Relaxed structures from a DFT study of CH3 adsorbed on Ru(0001) precovered with 1.9 chd per nm²

They can include metastable forms and reference structures, such as a clean host or a free molecule. Learned potentials proposed many of the starting structures, and made any amorphous part.

A slab (C19H27Ru100), relaxed in rev-vdW-DF2 with the first 50 atoms held:
146
Lattice="13.5531 0 0 -6.7765 11.7373 0 0 0 22.5" pbc="T T F"
Ru 0 1.565 6
Ru 2.711 1.565 6
Ru 5.421 1.565 6
Ru 8.132 1.565 6
Ru 10.842 1.565 6
Ru -1.355 3.912 6
Ru 1.355 3.912 6
Ru 4.066 3.912 6
Ru 6.777 3.912 6
Ru 9.487 3.912 6
Ru -2.711 6.26 6
Ru 0 6.26 6
Ru 2.711 6.26 6
Ru 5.421 6.26 6
Ru 8.132 6.26 6
Ru -4.066 8.607 6
Ru -1.355 8.607 6
Ru 1.355 8.607 6
Ru 4.066 8.607 6
Ru 6.776 8.607 6
Ru -5.421 10.955 6
Ru -2.711 10.955 6
Ru 0 10.955 6
Ru 2.711 10.955 6
Ru 5.421 10.955 6
Ru 1.355 0.782 8.138
Ru 4.066 0.782 8.138
Ru 6.777 0.782 8.138
Ru 9.487 0.782 8.138
Ru 12.198 0.782 8.138
Ru 0 3.13 8.138
Ru 2.711 3.13 8.138
Ru 5.421 3.13 8.138
Ru 8.132 3.13 8.138
Ru 10.843 3.13 8.138
Ru -1.355 5.477 8.138
Ru 1.355 5.477 8.138
Ru 4.066 5.477 8.138
Ru 6.777 5.477 8.138
Ru 9.487 5.477 8.138
Ru -2.711 7.825 8.138
Ru 0 7.825 8.138
Ru 2.711 7.825 8.138
Ru 5.421 7.825 8.138
Ru 8.132 7.825 8.138
Ru -4.066 10.172 8.138
Ru -1.355 10.172 8.138
Ru 1.355 10.172 8.138
Ru 4.066 10.172 8.138
Ru 6.777 10.172 8.138
Ru -1.363 3.918 10.241
Ru -4.061 8.614 10.248
Ru 0.005 1.561 10.265
Ru 2.706 1.561 10.282
Ru 5.427 1.571 10.262
Ru 8.123 1.564 10.284
Ru 10.85 1.572 10.285
Ru 1.351 3.911 10.283
Ru 4.078 3.915 10.286
Ru 6.768 3.914 10.252
Ru 9.491 3.924 10.285
Ru -2.711 6.266 10.276
Ru -0.001 6.251 10.287
Ru 2.711 6.26 10.262
Ru 5.423 6.26 10.273
Ru 8.127 6.256 10.267
Ru -1.347 8.607 10.279
Ru 1.359 8.6 10.261
Ru 4.056 8.617 10.286
Ru 6.782 8.6 10.284
Ru -2.711 10.949 10.276
Ru -5.415 10.954 10.259
Ru -0.006 10.961 10.265
Ru 2.708 10.959 10.259
Ru 5.418 10.964 10.284
Ru 4.081 0.791 12.332
Ru 9.488 0.811 12.317
Ru 2.76 3.117 12.32
Ru 5.421 3.143 12.33
Ru 8.138 3.137 12.33
Ru 10.834 3.127 12.316
Ru -1.319 5.482 12.324
Ru -2.694 7.813 12.322
Ru -0.033 7.792 12.325
Ru 5.396 7.855 12.319
Ru -4.083 10.173 12.318
Ru 4.054 10.154 12.322
Ru 6.769 10.164 12.335
Ru 1.401 0.805 12.379
Ru 6.828 0.797 12.378
Ru 12.186 0.761 12.402
Ru 0.015 3.118 12.377
Ru 1.36 5.492 12.375
Ru 4.052 5.479 12.374
Ru 6.731 5.511 12.385
Ru 9.518 5.463 12.394
Ru 2.723 7.808 12.379
Ru 8.124 7.814 12.371
Ru -1.383 10.167 12.398
Ru 1.358 10.192 12.356
C 2.707 6.255 14.078
C 7.432 0.342 14.439
H 4.38 0.629 14.399
C 0.2 2.473 14.449
H 8.179 3.457 14.376
C 7.961 7.203 14.447
H 6.724 10.455 14.374
C 0.928 10.611 14.437
C 1.308 1.472 14.457
C 12.421 1.904 14.486
H 1.805 5.735 14.501
H 3.598 5.737 14.519
C 6.85 6.206 14.461
C 9.29 6.628 14.476
H 2.699 7.293 14.508
C -0.255 9.775 14.48
C 12.19 0.49 14.576
C 9.516 5.213 14.569
C -1.575 10.322 14.583
H 8.352 0.907 14.689
H 2.266 1.957 14.72
H 11.579 2.577 14.709
H 5.895 6.698 14.724
H -3.415 7.295 14.698
H -0.121 8.702 14.691
H 11.173 0.208 14.875
H 10.533 4.936 14.871
H -2.351 9.606 14.882
H 0.337 3.418 14.995
H 7.83 8.149 14.993
H 1.806 10.233 14.983
C 8.418 4.302 15.096
C 6.506 11.309 15.092
C -1.779 11.732 15.108
C 1.039 0.297 15.403
C 6.306 0.732 15.403
H 6.139 1.82 15.397
H 6.271 4.336 15.425
C 7.119 5.04 15.417
H -4.898 11.32 15.392
H 8.787 3.757 15.986
H 6.139 10.768 15.984
H -2.413 11.697 16.015
H 6.63 0.456 16.43
H 0.969 0.701 16.436
H 7.207 5.457 16.443

A slab (C19H27Ru100), relaxed in rev-vdW-DF2 with the first 50 atoms held:
146
Lattice="13.5531 0 0 -6.7765 11.7373 0 0 0 22.5" pbc="T T F"
Ru 0 1.565 6
Ru 2.711 1.565 6
Ru 5.421 1.565 6
Ru 8.132 1.565 6
Ru 10.842 1.565 6
Ru -1.355 3.912 6
Ru 1.355 3.912 6
Ru 4.066 3.912 6
Ru 6.777 3.912 6
Ru 9.487 3.912 6
Ru -2.711 6.26 6
Ru 0 6.26 6
Ru 2.711 6.26 6
Ru 5.421 6.26 6
Ru 8.132 6.26 6
Ru -4.066 8.607 6
Ru -1.355 8.607 6
Ru 1.355 8.607 6
Ru 4.066 8.607 6
Ru 6.776 8.607 6
Ru -5.421 10.955 6
Ru -2.711 10.955 6
Ru 0 10.955 6
Ru 2.711 10.955 6
Ru 5.421 10.955 6
Ru 1.355 0.782 8.138
Ru 4.066 0.782 8.138
Ru 6.777 0.782 8.138
Ru 9.487 0.782 8.138
Ru 12.198 0.782 8.138
Ru 0 3.13 8.138
Ru 2.711 3.13 8.138
Ru 5.421 3.13 8.138
Ru 8.132 3.13 8.138
Ru 10.843 3.13 8.138
Ru -1.355 5.477 8.138
Ru 1.355 5.477 8.138
Ru 4.066 5.477 8.138
Ru 6.777 5.477 8.138
Ru 9.487 5.477 8.138
Ru -2.711 7.825 8.138
Ru 0 7.825 8.138
Ru 2.711 7.825 8.138
Ru 5.421 7.825 8.138
Ru 8.132 7.825 8.138
Ru -4.066 10.172 8.138
Ru -1.355 10.172 8.138
Ru 1.355 10.172 8.138
Ru 4.066 10.172 8.138
Ru 6.777 10.172 8.138
Ru 8.129 1.575 10.249
Ru 0.019 1.552 10.277
Ru 2.708 1.562 10.281
Ru 5.431 1.559 10.271
Ru 10.846 1.57 10.282
Ru -1.358 3.906 10.254
Ru 1.354 3.917 10.252
Ru 4.063 3.916 10.275
Ru 6.789 3.914 10.255
Ru 9.492 3.923 10.264
Ru -2.708 6.248 10.284
Ru -0.008 6.253 10.286
Ru 2.704 6.261 10.275
Ru 5.415 6.27 10.275
Ru 8.14 6.271 10.278
Ru -4.078 8.615 10.272
Ru -1.351 8.608 10.279
Ru 1.353 8.615 10.285
Ru 4.067 8.611 10.261
Ru 6.775 8.614 10.283
Ru -5.42 10.944 10.262
Ru 2.696 10.943 10.286
Ru -2.712 10.959 10.277
Ru -0.003 10.964 10.262
Ru 5.416 10.953 10.254
Ru 4.089 0.834 12.306
Ru 9.493 0.809 12.312
Ru 12.189 0.791 12.315
Ru 0.052 3.129 12.307
Ru 2.691 3.138 12.324
Ru 8.149 3.123 12.305
Ru 10.853 3.142 12.333
Ru 5.408 3.168 12.343
Ru 1.374 5.473 12.332
Ru 6.737 5.475 12.344
Ru 0.03 7.779 12.318
Ru 2.717 7.807 12.332
Ru 5.397 7.842 12.327
Ru 8.092 7.814 12.316
Ru -2.699 7.851 12.322
Ru 4.066 10.138 12.319
Ru -4.02 10.188 12.345
Ru -1.361 10.154 12.343
Ru -1.33 5.455 12.436
Ru 4.077 5.474 12.371
Ru 1.348 10.135 12.442
Ru 1.408 0.792 12.45
Ru 6.782 0.84 12.478
Ru 9.463 5.539 12.468
Ru 6.733 10.15 12.489
C 5.427 4.698 14.069
H 9.688 0.907 14.243
H 12.018 0.929 14.246
H -2.76 8.123 14.23
C -0.024 10.507 14.331
C -4.989 11.201 14.344
C -2.404 4.475 14.379
C 6.416 0.182 14.508
H 11.35 3.393 14.535
H 5.417 3.665 14.504
C 9.77 4.914 14.529
H 4.531 5.22 14.497
H 6.323 5.221 14.495
H -0.856 9.78 14.476
C 7.51 10.202 14.521
H -3.942 10.845 14.482
C 1.514 0.856 14.62
C 7.466 1.155 14.582
C -1.318 5.404 14.608
C 9.478 6.316 14.573
C 1.318 10.048 14.615
C 6.147 10.624 14.604
H 5.411 0.429 14.865
H 2.379 1.467 14.904
H 9.026 4.178 14.851
H -0.365 4.947 14.9
H 8.472 6.58 14.916
H 1.411 8.994 14.903
H 7.801 9.208 14.874
C 12.607 0.317 15.01
C 8.86 0.712 15.003
H 7.171 2.14 14.958
C -2.987 7.292 14.986
H 5.438 9.874 14.966
C 0.272 1.14 15.434
H 0.031 2.217 15.396
C -1.674 6.636 15.414
H -0.851 7.37 15.37
H 3.217 10.649 15.437
C 2.168 10.987 15.442
H 11.87 0.293 15.834
H 9.206 1.373 15.821
H -3.377 7.923 15.808
H 0.497 0.903 16.495
H -1.771 6.331 16.477
H 1.821 10.922 16.495

A slab (C19H27Ru100), relaxed in rev-vdW-DF2 with the first 50 atoms held:
146
Lattice="13.5531 0 0 -6.7765 11.7373 0 0 0 22.5" pbc="T T F"
Ru 0 1.565 6
Ru 2.711 1.565 6
Ru 5.421 1.565 6
Ru 8.132 1.565 6
Ru 10.842 1.565 6
Ru -1.355 3.912 6
Ru 1.355 3.912 6
Ru 4.066 3.912 6
Ru 6.777 3.912 6
Ru 9.487 3.912 6
Ru -2.711 6.26 6
Ru 0 6.26 6
Ru 2.711 6.26 6
Ru 5.421 6.26 6
Ru 8.132 6.26 6
Ru -4.066 8.607 6
Ru -1.355 8.607 6
Ru 1.355 8.607 6
Ru 4.066 8.607 6
Ru 6.776 8.607 6
Ru -5.421 10.955 6
Ru -2.711 10.955 6
Ru 0 10.955 6
Ru 2.711 10.955 6
Ru 5.421 10.955 6
Ru 1.355 0.782 8.138
Ru 4.066 0.782 8.138
Ru 6.777 0.782 8.138
Ru 9.487 0.782 8.138
Ru 12.198 0.782 8.138
Ru 0 3.13 8.138
Ru 2.711 3.13 8.138
Ru 5.421 3.13 8.138
Ru 8.132 3.13 8.138
Ru 10.843 3.13 8.138
Ru -1.355 5.477 8.138
Ru 1.355 5.477 8.138
Ru 4.066 5.477 8.138
Ru 6.777 5.477 8.138
Ru 9.487 5.477 8.138
Ru -2.711 7.825 8.138
Ru 0 7.825 8.138
Ru 2.711 7.825 8.138
Ru 5.421 7.825 8.138
Ru 8.132 7.825 8.138
Ru -4.066 10.172 8.138
Ru -1.355 10.172 8.138
Ru 1.355 10.172 8.138
Ru 4.066 10.172 8.138
Ru 6.777 10.172 8.138
Ru -4.063 8.616 10.25
Ru -0.01 1.568 10.28
Ru 2.718 1.557 10.287
Ru 5.431 1.564 10.262
Ru 8.127 1.554 10.272
Ru 10.848 1.562 10.279
Ru -1.357 3.921 10.25
Ru 1.349 3.908 10.269
Ru 4.066 3.906 10.254
Ru 6.771 3.913 10.274
Ru 9.489 3.919 10.284
Ru -2.732 6.25 10.289
Ru -0.005 6.254 10.279
Ru 2.702 6.266 10.261
Ru 5.416 6.258 10.276
Ru 8.121 6.269 10.268
Ru -1.351 8.601 10.293
Ru 1.359 8.61 10.259
Ru 4.062 8.609 10.279
Ru 6.793 8.607 10.295
Ru -5.42 10.949 10.261
Ru -2.714 10.973 10.293
Ru 0 10.953 10.254
Ru 2.701 10.951 10.258
Ru 5.426 10.956 10.251
Ru 1.355 0.804 12.325
Ru 9.488 0.796 12.316
Ru -0.034 3.108 12.326
Ru 2.649 3.121 12.307
Ru 8.17 3.077 12.304
Ru 10.853 3.11 12.331
Ru 5.407 3.152 12.336
Ru -1.37 5.448 12.322
Ru -2.696 7.826 12.325
Ru 0.007 7.82 12.329
Ru 5.425 7.844 12.306
Ru -4.095 10.186 12.318
Ru -1.34 10.164 12.326
Ru 1.384 10.164 12.314
Ru 4.04 0.813 12.444
Ru 12.199 0.784 12.386
Ru 6.759 5.422 12.351
Ru 9.465 5.428 12.439
Ru 1.317 5.467 12.395
Ru 4.056 5.502 12.356
Ru 2.763 7.845 12.378
Ru 4.069 10.197 12.363
Ru 6.764 10.204 12.368
Ru 6.83 0.755 12.476
Ru 8.139 7.876 12.484
C 5.404 10.954 14.068
H -2.473 7.869 14.246
H -1.357 9.937 14.239
C 5.014 1.817 14.326
C 8.097 5.799 14.321
C 3.632 5.925 14.438
C 3.341 7.391 14.443
H 0.297 7.652 14.386
H 12.171 0.253 14.502
C 6.409 1.405 14.511
H 4.798 2.899 14.478
C 2.454 5.079 14.47
H 7.248 5.081 14.451
C 7.782 7.214 14.513
H 4.485 10.445 14.473
H 6.287 10.43 14.522
C 6.734 0.016 14.591
C 3.953 0.874 14.614
C 9.426 5.308 14.61
C 1.126 5.611 14.577
C -4.701 8.162 14.59
H 2.59 4.008 14.691
H 4.252 7.967 14.701
H 2.99 1.31 14.905
H 7.122 2.156 14.863
H 9.497 4.251 14.89
H 0.362 4.883 14.874
H 6.783 7.473 14.88
H 0.964 11.517 14.949
H 4.503 5.559 15.004
C -3.315 7.691 15.001
H -4.973 9.157 14.958
C -1.116 10.758 14.998
C 0.91 7.019 15.104
H -2.202 5.873 15.402
C -3.247 6.224 15.431
C 2.211 7.764 15.41
H 2.037 8.853 15.407
H -3.241 10.663 15.437
C -2.428 11.407 15.441
H -2.955 8.337 15.824
H -0.713 10.122 15.81
H 0.266 6.979 16.003
H 2.534 7.486 16.436
H 4.468 0.002 16.493
H 9.976 6.158 16.489

A slab (C19H27Ru100), relaxed in rev-vdW-DF2 with the first 50 atoms held:
146
Lattice="13.5531 0 0 -6.7765 11.7373 0 0 0 22.5" pbc="T T F"
Ru 0 1.565 6
Ru 2.711 1.565 6
Ru 5.421 1.565 6
Ru 8.132 1.565 6
Ru 10.842 1.565 6
Ru -1.355 3.912 6
Ru 1.355 3.912 6
Ru 4.066 3.912 6
Ru 6.777 3.912 6
Ru 9.487 3.912 6
Ru -2.711 6.26 6
Ru 0 6.26 6
Ru 2.711 6.26 6
Ru 5.421 6.26 6
Ru 8.132 6.26 6
Ru -4.066 8.607 6
Ru -1.355 8.607 6
Ru 1.355 8.607 6
Ru 4.066 8.607 6
Ru 6.776 8.607 6
Ru -5.421 10.955 6
Ru -2.711 10.955 6
Ru 0 10.955 6
Ru 2.711 10.955 6
Ru 5.421 10.955 6
Ru 1.355 0.782 8.138
Ru 4.066 0.782 8.138
Ru 6.777 0.782 8.138
Ru 9.487 0.782 8.138
Ru 12.198 0.782 8.138
Ru 0 3.13 8.138
Ru 2.711 3.13 8.138
Ru 5.421 3.13 8.138
Ru 8.132 3.13 8.138
Ru 10.843 3.13 8.138
Ru -1.355 5.477 8.138
Ru 1.355 5.477 8.138
Ru 4.066 5.477 8.138
Ru 6.777 5.477 8.138
Ru 9.487 5.477 8.138
Ru -2.711 7.825 8.138
Ru 0 7.825 8.138
Ru 2.711 7.825 8.138
Ru 5.421 7.825 8.138
Ru 8.132 7.825 8.138
Ru -4.066 10.172 8.138
Ru -1.355 10.172 8.138
Ru 1.355 10.172 8.138
Ru 4.066 10.172 8.138
Ru 6.777 10.172 8.138
Ru -1.352 3.918 10.236
Ru -2.708 10.957 10.248
Ru -0.002 1.567 10.28
Ru 2.727 1.558 10.274
Ru 5.414 1.574 10.262
Ru 8.131 1.564 10.29
Ru 10.847 1.556 10.287
Ru 1.358 3.917 10.266
Ru 4.08 3.918 10.279
Ru 6.783 3.913 10.268
Ru 9.492 3.932 10.28
Ru -2.696 6.268 10.262
Ru -0.004 6.251 10.276
Ru 2.715 6.262 10.255
Ru 5.425 6.255 10.286
Ru 8.141 6.263 10.279
Ru -4.069 8.614 10.274
Ru -1.357 8.597 10.28
Ru 1.354 8.618 10.275
Ru 4.062 8.617 10.26
Ru 6.772 8.627 10.279
Ru -5.425 10.953 10.263
Ru -0.002 10.976 10.288
Ru 2.713 10.952 10.264
Ru 5.408 10.963 10.259
Ru 1.379 0.824 12.302
Ru 9.48 0.791 12.319
Ru 12.235 0.807 12.342
Ru 0.038 3.124 12.308
Ru 2.684 3.116 12.311
Ru 10.856 3.104 12.322
Ru 8.175 3.152 12.315
Ru 6.772 5.478 12.326
Ru 0.019 7.844 12.31
Ru 2.685 7.803 12.346
Ru 5.441 7.816 12.323
Ru 8.102 7.846 12.31
Ru -2.745 7.859 12.349
Ru -1.346 10.138 12.332
Ru -4.057 10.166 12.309
Ru 1.354 10.155 12.321
Ru 6.816 0.819 12.439
Ru 5.464 3.174 12.355
Ru 1.397 5.479 12.359
Ru 4.071 5.472 12.375
Ru 9.462 5.517 12.446
Ru 4.032 0.77 12.477
Ru -1.305 5.459 12.464
Ru 4.019 10.174 12.499
Ru 6.819 10.212 12.455
C 2.7 6.202 14.075
H 10.925 2.845 14.233
H -1.351 9.872 14.237
C 5.86 1.779 14.346
H 5.302 7.633 14.254
C -3.116 6.476 14.351
C 5.964 11.224 14.363
H 13.03 0.54 14.542
C 4.466 1.371 14.517
H 6.08 2.859 14.502
H 1.814 5.662 14.502
H 3.603 5.684 14.5
C -1.715 6.086 14.507
H 2.669 7.23 14.508
H -3.353 7.552 14.508
C 4.546 10.896 14.515
C 6.923 0.832 14.608
C -1.371 4.7 14.576
C 9.389 5.516 14.617
C 4.134 9.533 14.622
C 6.962 10.205 14.617
C -2.636 11.718 14.581
H 7.884 1.269 14.905
H 3.754 2.121 14.871
H -0.361 4.471 14.926
H 8.422 5.937 14.918
H -1.008 6.847 14.851
H -5.607 10.58 14.917
H -3.64 11.484 14.948
H 3.876 11.692 14.856
C 11.129 3.685 14.984
C 5.142 8.467 15.019
H 3.122 9.377 15.008
C -1.567 10.716 14.983
H 0.565 10.58 15.338
H 9.001 3.526 15.363
C 9.793 4.293 15.414
H 7.262 8.204 15.375
C 6.51 9.01 15.429
C -0.235 11.339 15.404
H 11.543 3.069 15.805
H 4.719 7.865 15.845
H -1.969 10.096 15.808
H 9.874 4.594 16.479
H 6.457 9.324 16.492
H -0.309 11.634 16.471
